DFT results

| Compound | Symmetry | System | Functional | Cell volume per atom [Å³ per atom] |
|---|---|---|---|---|
| rhombohedral LaBiFe2O6 | #146 | +2% biaxial strain in the (0001) plane | DFT (PBE) | 12.9 |